With r2SCAN meta-GGA, we obtain for Hf2Rh2Al (space group Immm) an ωp of 4.27 eV, a Fermi velocity vF (rms) of 4.10 ×10⁵ m/s, a product of resistivity and mean free path of 13.3 ×10⁻¹⁶ Ω m², a smallest principal plasma frequency of 2.93 eV, a ħω_p (max) of 5.62 eV and a product of resistivity and electron mean free path along the most favourable axis of 8.53 ×10⁻¹⁶ Ω m². Calculations on orthorhombic SrCuO2 with r2SCAN meta-GGA yield an electron effective mass m* of 2.50 m₀. Calculations on KBi3O4I2 (space group Amm2) with r2SCAN meta-GGA yield a Bi–O nearest-neighbor distance of 2.21 Å, a K–O nearest-neighbor distance of 2.69 Å, a K–I nearest-neighbor distance of 3.47 Å and a Bi–I nearest-neighbor distance of 3.57 Å. Calculations on Hf4In2CP (space group P-3m1) with r2SCAN meta-GGA yield a Hf–C nearest-neighbor distance of 2.31 Å, a Hf–P nearest-neighbor distance of 2.49 Å and a Hf–In nearest-neighbor distance of 3.12 Å. With r2SCAN meta-GGA, we obtain for Y2PdAg (space group Fm-3m) a cell volume per atom of 23 A^3/atom. Calculations on Ag2PdSnF8 (space group P-1) with r2SCAN meta-GGA yield a mean net atomic charge of Ag from Bader analysis of 0.85 e, a mean net atomic charge of Pd from Bader analysis of 1.14 e, a mean net atomic charge of Sn from Bader analysis of 2.82 e and a mean net atomic charge of F from Bader analysis of -0.71 e. Calculations on Y2CoGa (space group Amm2) with r2SCAN meta-GGA yield an optical absorption per unit volume of a small spherical particle in water between 400 and 700 nm of 23 μm²/μm³ and an optical absorption per unit volume of a small spherical particle in water between 700 and 1350 nm of 5.9 μm²/μm³. With HSE06 hybrid DFT, we obtain for Na2MoO2F4·H2O (space group P212121) a calculated direct gap Eg^dir of 5.38 eV and a calculated band gap in the presence of spin-orbit coupling of 5.34 eV. Calculations on NiAu8 (space group I4/mmm) with r2SCAN meta-GGA yield a N(EF) with SOC of 0.37 per eV per atom. Calculations on TlSe-type In0.5Ga0.5Se (space group I4/mcm) with r2SCAN+rVV10 yield a real part ε1 of the complex permittivity for 633 nm light of 9.6 and an imaginary relative permittivity (2nk) at 633 nm of 2.8. With r2SCAN meta-GGA, we obtain for Ca2NiPdN (space group P4/mmm) a bulk modulus B0 of 87 GPa. Calculations on LiCuV4O12 (space group C2) with r2SCAN meta-GGA yield an electron effective mass along the b axis of 3.4 m₀, an effective electron mass at 3° to the a direction of 8.6 m₀ and an effective mass of electrons at an angle of 3° to the normal of the ab plane of 12 m₀. Calculations on AgRh2F11 (space group I4/mcm) with r2SCAN meta-GGA yield a Rh–F nearest-neighbor distance of 1.82 Å and an Ag–F nearest-neighbor distance of 2.47 Å. Calculations on Y2Ni3GaSn4 (space group P-4m2) with r2SCAN meta-GGA yield a mean interband ε″ (800–2500 nm) of 24. Calculations on Ba3WN4 (space group Pmn21) with r2SCAN meta-GGA yield a r²SCAN energy gap without spin-orbit interaction of 1.89 eV. With r2SCAN meta-GGA, we obtain for Fe3Ni4 (space group I4/mmm) a mean interband ε″ (800–2500 nm) of 29.